We ran DFT (PBEsol) on rock-salt HfC in Fm-3m (at 16 GPa) and found that its density of states within about 0.2 eV of the Fermi level is 0.142 states/eV per atom, its Drude plasma energy (mean over directions) is 3.561 eV and its resistivity times mean free path, ρλ (mean over directions) is 27.52 10⁻¹⁶ Ω m².

When TiP-type ZrAs in P6₃/mmc, No. 194 (+3.6% biaxial strain in the (0001) plane, other dimensions held) is calculated with DFT (PBEsol), the density of states within about 0.2 eV of the Fermi level is 0.357 states/eV per atom, the energy relative to the unstrained cell is 40.85 meV/atom and the mean in-plane stress, positive in tension is 8.438 GPa.

When NbZrN2 in P4/nmm is calculated with DFT (PBEsol), the density of states within about 0.2 eV of the Fermi level is 0.375 states/eV per atom, the shear modulus (Hill average) is 148.3 GPa, the Young's modulus (Hill average) is 380.9 GPa, the elastic constant C11 is 524.0 GPa, the elastic constant C12 is 260.4 GPa and the elastic constant C13 is 108.7 GPa.

We ran DFT (PBE) on Be₂Ge in Fm3̄m, No. 225 and found that its density of states within about 0.2 eV of the Fermi level is 0.100 states/eV per atom.

We ran revPBE on cubic Mg₂Sn (remark: doubtful) and found that its density of states within about 0.2 eV of the Fermi level is 0.077 states/eV per atom.

When B2 MgAg (+0.8% biaxial strain in the (110) plane) is calculated with r2SCAN meta-GGA, the density of states within about 0.2 eV of the Fermi level is 0.270 states/eV per atom, the mean Fermi velocity is 13.24 10⁵ m/s, the Drude plasma energy (mean over directions) is 8.592 eV, the resistivity times mean free path, ρλ (mean over directions) is 9.306 10⁻¹⁶ Ω m² and the mean in-plane stress, positive in tension is 1.085 GPa.

When SrGa2 in P6/mmm is calculated with DFT (PBEsol), the density of states within about 0.2 eV of the Fermi level is 0.452 states/eV per atom, the mean Fermi velocity is 5.297 10⁵ m/s, the shear modulus (Hill average) is 34.33 GPa, the Young's modulus (Hill average) is 82.77 GPa, the elastic constant C11 is 113.7 GPa and the elastic constant C12 is 27.82 GPa.

When Li₂AuIn in F4̄3m, No. 216 is calculated with WC, the density of states within about 0.2 eV of the Fermi level is 0.303 states/eV per atom and the mean Fermi velocity is 10.63 10⁵ m/s.

We ran PBEsol+SOC on TiNb in Pm3̄m, No. 221 and found that its density of states within about 0.2 eV of the Fermi level is 1.914 states/eV per atom and its mean Fermi velocity is 3.892 10⁵ m/s.

We ran PW91 on AlB2-type ScB₂ and found that its density of states within about 0.2 eV of the Fermi level is 0.312 states/eV per atom, its mean Fermi velocity is 5.919 10⁵ m/s, its Drude plasma energy (mean over directions) is 5.497 eV, its Drude plasma energy (in the basal plane) is 5.636 eV, its Drude plasma energy (along c) is 5.209 eV and its resistivity times mean free path, ρλ (mean over directions) is 10.10 10⁻¹⁶ Ω m².

We ran r2SCAN meta-GGA on γ-ZrH and found that its density of states within about 0.2 eV of the Fermi level is 0.437 states/eV per atom, its mean Fermi velocity is 3.452 10⁵ m/s, its Drude plasma energy (mean over directions) is 3.900 eV, its Drude plasma energy (in the basal plane) is 3.181 eV, its Drude plasma energy (along c) is 5.040 eV and its resistivity times mean free path, ρλ (mean over directions) is 14.24 10⁻¹⁶ Ω m².

When orthorhombic PtSi is calculated with DFT (PBEsol), the density of states within about 0.2 eV of the Fermi level is 0.231 states/eV per atom.

When WRuN in R3m is calculated with r2SCAN meta-GGA, the density of states within about 0.2 eV of the Fermi level is 0.477 states/eV per atom, the mean Fermi velocity is 3.532 10⁵ m/s, the Drude plasma energy (mean over directions) is 3.914 eV, the Drude plasma energy (in the basal plane) is 4.286 eV, the Drude plasma energy (along c) is 3.035 eV and the resistivity times mean free path, ρλ (mean over directions) is 12.54 10⁻¹⁶ Ω m².

We ran DFT (PBE) on 1T-LiTiSe₂ and found that its density of states within about 0.2 eV of the Fermi level is 0.568 states/eV per atom and its mean Fermi velocity is 3.453 10⁵ m/s.

When TaVN in P3m1 is calculated with rev-vdW-DF2, the density of states within about 0.2 eV of the Fermi level is 0.462 states/eV per atom and the mean Fermi velocity is 4.723 10⁵ m/s.

We ran r2SCAN meta-GGA on fluorite-type CoSi2 in Fm-3m and found that its density of states within about 0.2 eV of the Fermi level is 0.319 states/eV per atom, its mean Fermi velocity is 7.954 10⁵ m/s, its Drude plasma energy (mean over directions) is 6.560 eV and its resistivity times mean free path, ρλ (mean over directions) is 9.309 10⁻¹⁶ Ω m². Experimentally, it has a plasma energy of 5.8 eV (optical).